r²SCAN predicts that the recoil ejection of H from the surface of Si(110), with one H on each top Si atom, then modified (added HCl: 0.8 per nm²) (kick along the outward normal to the H atom, which has 1 H-Si bond to the surface and is outermost, 1.25 nm² cell at 0 K) has a H–Si bond length to the surface before the recoil of 1.49 angstrom and a q_Bader of the kicked H (before the kick) of -0.61 e.